First-principles data

| formula | case | functional | remark | ΔH(298 K) relative to separated reactants [kJ mol⁻¹] |
|---|---|---|---|---|
| intermediate local minimum on the potential energy surface for the gas-phase addition MoOF4 + BCl3 → Mo(BCl2O)ClF4 | singlet, with both the old and the new bonds | r2SCAN-D4//ωB97X-D3(BJ) | not checked against measurements | 22.1 |
| prereaction complex for the insertion SiCl(CH3)3(g) + SiH2(g) → CH3SiH2SiCl(CH3)CH3(g) | singlet | ωB97M-V//ωB97X-D3(BJ) | not checked against measurements | -43.6 |
| reactant complex of the gas-phase oxidative addition WCp2 + SiH2Cl2 → WH(SiHCl2)Cp2 | triplet | ωB97M-V//ωB97X-D3(BJ) | not checked against measurements; strong spin-orbit coupling is left out | -13.8 |
| the reactant complex of the gas-phase reaction HfCp2Cl2 + HOSiH2OSiH2OH → Hf(OSiH2OSiH2OH)Cp2Cl + HCl | singlet; path: proton relay through the neighboring OH; second reactant: a molecular model of a pair of neighbouring silanols; surface modeled: silica | PW6B95-D3(BJ)//ωB97X-D3(BJ) | not checked against measurements | -44.1 |
| the reactant complex of the gas-phase oxidative addition MoCp2 + Si2H6 → Mo(SiH3)2Cp2 | triplet | PW6B95-D3(BJ)//ωB97X-D3(BJ) | not checked against measurements | -18.3 |
| pre-reactive complex for gas-phase ligand exchange between SiHCl3 and AlCl3 to form SiCl4 and AlHCl2 | singlet | ωB97M-V//ωB97X-D3(BJ) | not checked against measurements | -36.6 |
| reaction intermediate of HfCl4 + AlH3 → HfHCl3 + AlH2Cl (ligand exchange, gas phase) | singlet, with both the old and the new bonds | PBE0-D3(BJ)//ωB97X-D3(BJ) | not checked against measurements | -107.1 |
| intermediate of the gas-phase ligand exchange Ir(EtCp)(chd) + AlCl3 → Ir(chd)Cl + Al(EtCp)Cl2 | singlet, with both the old and the new bonds; chd: 1,3-cyclohexadiene | PBE0-D3(BJ)//ωB97X-D3(BJ) | not checked against measurements | -14.8 |
| pre-reactive complex for gas-phase ligand exchange between CuCl and AlH(CH3)2 to form CuH and Al(CH3)2Cl | singlet | r2SCAN-D4//ωB97X-D3(BJ) | not checked against measurements | -170.1 |
| reaction intermediate of MoF6 + AlCl3 → MoClF5 + AlCl2F (ligand exchange, gas phase) | singlet, with both the old and the new bonds | r2SCAN-D4//ωB97X-D3(BJ) | not checked against measurements | -45.8 |
| the reactant complex of the gas-phase reaction Ru(cyclo[CHCHCHCHN])(EtCp) + Si(OH)(NH2)3 → Ru(OSi(NH2)3)(EtCp) + cyclo[CHCHCHCHNH] | singlet; second reactant: a molecular model of a silanol on nitride; surface modeled: silicon nitride | PW6B95-D3(BJ)//ωB97X-D3(BJ) | not checked against measurements | -42.0 |
| NbF5···H2O2 precursor complex on the gas-phase protolysis pathway to Nb(OOH)F4 + HF | singlet | PBE0-D3(BJ)//ωB97X-D3(BJ) | not checked against measurements | -64.6 |
| GaH(C2H5)2···AlH2(C2H5) product complex formed by gas-phase ligand exchange between Ga(C2H5)3 and AlH3 | singlet | PBE0-D3(BJ)//ωB97X-D3(BJ) | not checked against measurements | -143.4 |
| an intermediate of the gas-phase addition RuO4 + BH3 → RuH(O)3(BH2O) | singlet, with both the old and the new bonds | r2SCAN-D4//ωB97X-D3(BJ) (ωB97X-V for some structures) | not checked against measurements | -53.1 |
| pre-reactive complex for HfI4 + Si(OH)(NH2)3 → Hf(OSi(NH2)3)I3 + HI (gas phase) | singlet; second reactant: a molecular model of a silanol on nitride; surface modeled: silicon nitride | PW6B95-D3(BJ)//ωB97X-D3(BJ) | not checked against measurements | -139.0 |
| pre-reactive complex for gas-phase ligand exchange between MoO2I2 and Al(CH3)3 to form MoO2(CH3)I and Al(CH3)2I | singlet | ωB97M-V//ωB97X-D3(BJ) | not checked against measurements | -44.1 |
| the product complex of the gas-phase ligand exchange TaF5 + Al(C2H5)3 → Ta(C2H5)F4 + Al(C2H5)2F | singlet | ωB97M-V//ωB97X-D3(BJ) | not checked against measurements | -177.9 |
| the product complex of the gas-phase protolysis Rh(acac)(cod) + HCl → Rh(cod)Cl + Hacac | singlet; Hacac: acetylacetone (enol), acac: acetylacetonate, cod: 1,5-cyclooctadiene | PW6B95-D3(BJ)//ωB97X-D3(BJ) | not checked against measurements | -44.8 |
| reactant complex of the gas-phase reaction HfCpCl3 + Si(NH2)4 → Hf(NH2)CpCl2 + SiCl(NH2)3 | singlet; second reactant: a molecular model of an amino group; surface modeled: silicon nitride | PBE0-D3(BJ)//ωB97X-D3(BJ) | not checked against measurements | -123.0 |
| reactant complex of the gas-phase protolysis CuCl + CH3CH(CH3)OH → Cu(CH3CH(CH3)O) + HCl | singlet | PBE0-D3(BJ)//ωB97X-D3(BJ) | not checked against measurements | -127.8 |
| an intermediate of the gas-phase ligand exchange IrCp(CO)2 + AlCl3 → IrCl(CO)2 + AlCpCl2 | singlet, with both the old and the new bonds | PW6B95-D3(BJ)//ωB97X-D3(BJ) | not checked against measurements | -19.6 |
| reactant complex of the gas-phase reaction Mo(N(CH3)2)4 + SiH3OH → Mo(N(CH3)2)3(OSiH3) + HN(CH3)2 | singlet; second reactant: a molecular model of a lone silanol, in its smallest model; surface modeled: silica | r2SCAN-D4//ωB97X-D3(BJ) | not checked against measurements | -17.3 |
| the reactant complex of the gas-phase protolysis CuCl + HN(CH3)2 → Cu(N(CH3)2) + HCl | singlet | PW6B95-D3(BJ)//ωB97X-D3(BJ) | not checked against measurements | -163.3 |
| reactant complex (RC) for Si(CH3)3(OCH3) + Si(O)(OSiH3)3 → Si(CH3)3(OCH2) + Si(OH)(OSiH3)3 in the gas phase | doublet; second reactant: a molecular model of a non-bridging oxygen, which is an Si-O radical; surface modeled: silica | PBE0-D3(BJ)//ωB97X-D3(BJ) | not checked against measurements | -39.5 |
| intermediate of the gas-phase ligand exchange Al(N(CH3)2)3 + Al(CH3)3 → Al(N(CH3)2)2(CH3) + Al(N(CH3)2)(CH3)2 | singlet, with both the old and the new bonds | PW6B95-D3(BJ)//ωB97X-D3(BJ) | not checked against measurements | -148.7 |
| HfF4···HCOOH precursor complex on the gas-phase protolysis pathway to Hf(HCOO)F3 + HF | singlet | r2SCAN-D4//ωB97X-D3(BJ) | not checked against measurements | -98.2 |
| reactant complex of the gas-phase abstraction Cu(dmap)2 + H → Cu(CH3N(CH3)CHCH(CH3)O)(dmap) + H2 | singlet; dmap: 1-dimethylamino-2-propoxide | r2SCAN-D4//ωB97X-D3(BJ) | not checked against measurements | -100.2 |
| reactant complex of the gas-phase abstraction Ru(PhEt)(chd) + CH3 → Ru(cyclo[C(CHCH3)CHCHCHCHCH])(chd) + CH4 | doublet; PhEt: ethylbenzene, chd: 1,3-cyclohexadiene | PW6B95-D3(BJ)//ωB97X-D3(BJ) | not checked against measurements | -5.3 |
| WHF5···Al(CH3)2F product complex formed by gas-phase ligand exchange between WF6 and AlH(CH3)2 | singlet | ωB97M-V//ωB97X-D3(BJ) | not checked against measurements | -153.3 |
| reactant complex for gas-phase oxidative addition of N2H4 to Ru(CO)3 to give Ru(NH2)2(CO)3 | singlet | PBE0-D3(BJ)//ωB97X-D3(BJ) | not checked against measurements | -148.4 |
| reactant-complex minimum on the gas-phase potential energy surface for the silylation IrCl3 + Si2H6 → Ir(SiH3)Cl2 + SiH3Cl | triplet | r2SCAN-D4//ωB97X-D3(BJ) | not checked against measurements; strong spin-orbit coupling is left out | -141.7 |
| prereaction complex for the insertion TaBr5(g) + SiCl2(g) → Ta(SiBrCl2)Br4(g) | singlet | ωB97M-V//ωB97X-D3(BJ) | not checked against measurements | -63.1 |